Simulation summary

According to optB88-vdW, 2H-Au has a frequency of the lowest Γ-point optical mode (negative values denote imaginary frequencies) of 33.31 1/cm.
At the DFT (PBEsol) level, TaNb2CN2 in C2/m (at 4 GPa) shows a density of states within about 0.4 eV of the Fermi energy of 0.409 states/eV per atom.
At the DFT (PBE) level, cubic BaInF3 in Pm-3m shows a ρ of 4.681 g/cc, an average nearest-neighbor distance of 2.591 Å, an a of 4.786 Å and a ⟨d⟩ from the In site to its 6 NNs of 2.393 Å.
At the DFT (PBE) level, cubic Hf2SrBaO6 in Fm-3m ((110) biaxial strain, ε = -0.8%) shows a calculated band gap E_g of 3.79 eV.